Simulation summary

r²SCAN on a learned potential's paths predicts that Mg migration by the interstitial mechanism in Mg3Al2 (P4132) (path: the easiest that leads in all three directions) has a migration energy for three-dimensional diffusion of 0.08 eV.

r²SCAN on a learned potential's paths predicts that O migration by the interstitial mechanism in infinite-layer SrCuO2 (P4/mmm) (path: the easiest that leads in all three directions) has a migration energy for three-dimensional diffusion of 1.41 eV.